According to r2SCAN, Ge₅Sn in Imm2 (under biaxial strain of +1.5% in the (010) plane) has a longest Ge–neighbour distance in the first coordination sphere of 2.659 Å and an out-of-plane strain ε⊥ for the (010) orientation of -0.607 %.
At the r2SCAN level, Ge₄SiSn₃ in Cm (at p = 2 GPa) shows a longest Ge–neighbour distance in the first coordination sphere of 2.629 Å and a volumetric change of -3.196 %.